Calculations on cubic MoCo₂Al (space group Fm-3m) (-3% uniaxial deformation along [001]) with SevenNet-l3i5 (machine-learned potential) yield an E_strained − E_unstrained of -1.894 meV atom⁻¹ and a uniaxial stress (tension positive) of 1.438 GPa.
With PBE+U, we obtain for YAgCr2O6 (space group Pmn21) a lattice constant a of 7.571 Å, a b lattice parameter of 5.534 Å and a c of 5.338 Å.